substitutional In on an Hf site near the amorphous HfO2/amorphous InGaZn4O7 interface, within a-HfO2, 6.0 Å beyond interface 2, first shell of 6 O / HSE06 (remark: one site in one model; a metastable level; this method missed its lab check) / 0/-1 CTL referenced to the VBM of amorphous InGaZn4O7 1.28 eV / trap depth below the conduction band of amorphous InGaZn4O7, 0/-1 transition 1.20 eV / 0/-1 CTL referenced to the VBM of amorphous HfO2 1.12 eV / trap depth below the conduction band of amorphous HfO2, 0/-1 transition 4.43 eV